Simulation summary

Hf2ZrTiO8 (P2), Ti_Hf[0] defect (site 2 of 2), 36-site supercell by DFT-PBEsol => average outward movement of the atoms coordinating the defect site -0.077 Å, largest host-atom relaxation distance 0.111 Å
BP (P-6m2), B_P[0] defect (site 2 of 2), 36-site supercell by rev-vdW-DF2 => average outward movement of the atoms coordinating the defect site -0.123 Å, largest host-atom relaxation distance 0.123 Å
InS (R3m), V_S[0] defect (site 1 of 2), 28-site supercell by PBE+D3(BJ) => average outward movement of the atoms coordinating the defect site -0.280 Å, largest host-atom relaxation distance 0.310 Å
Al2O3 (R-3), neutral Al vacancy (site 1 of 3), 40-atom cell by DFT-r2SCAN => average outward movement of the atoms coordinating the defect site 0.134 Å, largest host-atom relaxation distance 0.137 Å
Nb5Se4 (I4/m), V_Nb[0] defect (7-fold site), 27-site supercell by DFT-PBEsol => average outward movement of the atoms coordinating the defect site -0.075 Å, largest host-atom relaxation distance 0.146 Å
InGaSSe (R3m), V_In[0] defect, 28-site supercell by PBE+D3(BJ) => average outward movement of the atoms coordinating the defect site 0.138 Å, largest host-atom relaxation distance 1.418 Å
CoNi3Si8 (Pmmm), Co_Ni[0] defect (site 2 of 2), 24-site supercell by DFT-r2SCAN => average outward movement of the atoms coordinating the defect site -0.021 Å, largest host-atom relaxation distance 0.023 Å
NbReSi (P31m), neutral Si vacancy (6-fold site), 27-atom cell by DFT-PBEsol => average outward movement of the atoms coordinating the defect site -0.092 Å, largest host-atom relaxation distance 0.102 Å
Hf2ZrSe6 (P-3m1), V_Se[0] defect (site 3 of 3), 36-site supercell by PBE+D3(BJ) => average outward movement of the atoms coordinating the defect site 0.054 Å, largest host-atom relaxation distance 0.055 Å
Cu2InAlO4 (Pnnm), V_Cu[0] defect, 32-site supercell by DFT-PBE => average outward movement of the atoms coordinating the defect site 0.073 Å, largest host-atom relaxation distance 0.108 Å
KZnAs (P63/mmc), As_Zn[0] defect, 24-site supercell by DFT-PBEsol => average outward movement of the atoms coordinating the defect site 0.140 Å, largest host-atom relaxation distance 0.140 Å
Li2TaNbO6 (R3), Li_Ta[0] defect, 40-site supercell by DFT-r2SCAN => average outward movement of the atoms coordinating the defect site 0.082 Å, largest host-atom relaxation distance 0.210 Å